{"compound": "ScAl", "space_group": "Pm-3m", "system": "Ge dissolved, element-rich limits at μi = μi(pure element) or where a vacancy formation energy reaches zero, other compounds neglected", "method": "r²SCAN", "remark": "this method missed its lab check; this route is in doubt", "equilibrium activation energy for diffusion by the Sc vacancy mechanism, relative to its most stable site (Sc-rich limit) [eV]": 4.59, "equilibrium activation energy for diffusion by the Al vacancy mechanism, relative to its most stable site (Sc-rich limit) [eV]": 2.91, "equilibrium activation energy for diffusion by the Sc vacancy mechanism, relative to its most stable site (Al-rich limit) [eV]": 1.64, "equilibrium activation energy for diffusion by the Al vacancy mechanism, relative to its most stable site (Al-rich limit) [eV]": 3.89}